Simulation summary

crystal & symmetry & functional & remark & mean clamped-ion dielectric constant & directionally averaged long-wavelength refractive index \\
\hline
NaNbSeS & P-6m2 & DFT (LDA) & doubtful & 11.67 & 3.417 \\